## α-cristobalite SiO2(101) with 4.9 single silanols per nm², reaction Ge-O-H* + ZrCl4 → Ge-O-ZrCl3* + HCl (next cycle's ligand exchange; following O-H* + GeCl4 → O-GeCl3* + HCl and then O-GeCl3* + H2O → O-GeCl2(OH)* + HCl and then O-GeCl2(OH)* + H2O → O-GeCl(OH)2* + HCl and then O-GeCl(OH)2* + H2O → O-Ge(OH)3* + HCl; the grafted Ge is bonded to one O of the surface), 1.63 nm² cell
RPBE//r2SCAN+rVV10 results
remark: r2SCAN+rVV10 missed its lab check on barriers; a lower path may exist
activation barrier (from the adsorbed state): 0.74 eV
transition-state energy (relative to the separated reactants): 0.69 eV
reverse barrier (from the adsorbed products): 0.27 eV
overall barrier (largest rise from any state to a later one, desorption included): 0.74 eV